Simulation summary

When SnGe5N8 (I-4) is calculated with GGA-PBEsol, the static relative permittivity is 14.1.

We ran r2SCAN+D3(BJ) on the (11-20) facet of trigonal AlAs3Ga2 (P3m1) (6.0 Å thick layer) (remark: doubtful: it includes the strain energy of another functional's geometry) and found that its surface energy is 0.95 J/m^2.